Simulation summary

| formula | space group | case | functional | remark | result | observed |
|---|---|---|---|---|---|---|
| rhombohedral CsY3Te4 | R-3m | - | r2SCAN+rVV10 | - | rigidity modulus 23 GPa; Young's modulus 58 GPa | - |
| trigonal Sc4Ta2B6N3 | P-3m1 | - | DFT (r2SCAN) | - | net magnetic moment μ 0.00 Bohr magnetons per atom | - |
| cubic Ba2HfOsO6 | Fm-3m | - | DFT (r2SCAN) | - | rigidity modulus 92 GPa; Young's modulus 238 GPa | - |
| monoclinic CsNb4O10 | P2_1/c | - | DFT (r2SCAN) | - | volumetric mass density 4.14 g/cm³; energy relative to competing phases 26 meV atom⁻¹; cohesive energy per atom 6.48 eV per atom; N(EF) 0.15 per eV per atom | - |
| Li2Sr4(O2)5 | P21/c | - | DFT (r2SCAN) | - | formation energy -1.93 eV per atom | - |
| (001) monoclinic Ca4Nb2O9 surface | P2_1/c | - | DFT (r2SCAN) | - | ionization energy 4.74 eV | - |
| MgHf7O6N6 | Pa-3 | - | DFT (r2SCAN) | - | volumetric mass density 9.72 g/cm³; energy relative to competing phases 7 meV atom⁻¹; cohesive energy per atom 7.32 eV per atom | - |
| tetragonal Ti2Si2AsTe | P4mm | - | DFT (r2SCAN) | - | theoretical energy gap 0.00 eV | - |
| Er2CdS4 spinel | - | - | DFT (r2SCAN) | 4f moments left out | net magnetic moment μ 0.00 Bohr magnetons per atom | - |
| orthorhombic Be2GaPN4 | Pnma | - | HSE06 with spin-orbit coupling where it matters, at 300 K | - | m*_DOS,e (HSE06) 0.48 m₀ | - |
| cubic Ti16Ru15Sb | Fm-3m | - | DFT (r2SCAN) | - | bulk elastic modulus 221 GPa | - |
| monoclinic TiTa2N4 | C2/m | - | DFT (r2SCAN) | - | net magnetic moment μ 0.00 Bohr magnetons per atom | - |
| (0001) rhombohedral La2Pd6Si surface | R-3m | - | DFT (r2SCAN) | - | surface energy γ 0.99 J/m^2 | - |
| (332) cubic Os3Si4P3 surface | Im-3m | - | DFT (r2SCAN) | - | surface energy γ 1.67 J/m^2 | - |
| BiNiFeSbS2 | P21 | (110) surface | r2SCAN+rVV10 | - | surface energy γ 0.83 J/m^2 | - |
| rhombohedral KRhSe2 | R-3m | - | r2SCAN+rVV10 | - | V/N 22.5 Å³/atom | - |
| rhombohedral Fe5Al8 | R-3m | - | DFT (r2SCAN) | - | site magnetic moment (max.) 2.01 μB; μ0M 0.00 T; absolute value of the spin polarization at EF 0.00 %; E(lowest non-FM order) − E(FM) -90 meV per magnetic atom | - |
| tetragonal DyRh2Ge2 | I4/mmm | - | DFT (r2SCAN) | - | E_form of the lowest-energy stoichiometric antisite pair 2.67 eV | - |
| orthorhombic AgInGeS4 | Pna2_1 | - | DFT (r2SCAN) | - | theoretical energy gap 1.65 eV | - |
| orthorhombic Ba2CaSnTe4 | Pmc2_1 | - | hybrid DFT (HSE06) | - | theoretical minimum direct band gap 2.20 eV; theoretical SOC-corrected band gap 1.92 eV; volumetric mass density 5.10 g/cm³; energy relative to competing phases 40 meV atom⁻¹ | - |
| Pt4B | P-3m1 | - | DFT (r2SCAN) | - | volumetric mass density 19.09 g/cm³; energy relative to competing phases 82 meV atom⁻¹; cohesive energy per atom 5.89 eV per atom; N(EF) 0.86 per eV per atom | - |
| Li2TiN2 | I41/acd | - | DFT (r2SCAN) | - | rigidity modulus 50 GPa; Young's modulus 124 GPa | - |
| Cs6Ag3Ta2SbTe8Se4 | Fddd | - | r2SCAN+rVV10 | - | rigidity modulus 5 GPa; Young's modulus 15 GPa | - |
| orthorhombic Ag2SiTe3 | Imm2 | neutral Te vacancy (V_Te) | r2SCAN+rVV10 | - | vacancy-induced change in total magnetic moment 0.00 μB | - |
| monoclinic Rb2CaHgF6 | P2_1/c | - | DFT (r2SCAN) | - | bulk elastic modulus 54 GPa | - |
| trigonal TiCoRu2Al2 | P-3m1 | - | DFT (r2SCAN) | - | formation energy -0.73 eV per atom | - |
| tetragonal Sr2Cu2CoO2S2 | I4/mmm | - | hybrid DFT (HSE06) | - | theoretical energy gap 2.63 eV | - |
| Ca5Te3 | P4/nmm | - | r2SCAN+rVV10 | - | area-averaged γ of the equilibrium crystal shape (ECS) 0.43 J/m^2; largest {hkl} Wulff area fraction 48 %; degree of flatness of the equilibrium particle shape 1.27; elongation of the Wulff polyhedron 1; particle sphericity from the Wulff construction 0.83; nanoparticle formation energy (size 5 nm) -1.261 eV per atom | - |
| MoSe2 | P-6m2 | - | DD-r2SCANH with spin-orbit coupling | - | offset of the lowest direct gap above the band gap computed with DD-r²SCANH 0.03 eV | - |
| cinnabar mercuric telluride | - | - | hybrid DFT (HSE06) | - | theoretical minimum direct band gap 1.10 eV | HgTe (zincblende, F-43m): band gap 0.0 eV (298 K, zero-gap, direct) |
| monoclinic IrPd21Ge8Te6 | Cm | - | DFT (r2SCAN) | - | volumetric mass density 9.93 g/cm³; energy relative to competing phases 50 meV atom⁻¹; N(EF) 0.33 per eV per atom | - |
| monoclinic Na2Sr3(O2)4 | C2/m | - | derived from HSE06, and from the study of self-trapping (r2SCAN, with the carrier's self-interaction removed), with any spin-orbit correction | - | theoretical separation of the self-trapped hole level from the CBM (any SOC correction included in the gap) 1.96 eV | - |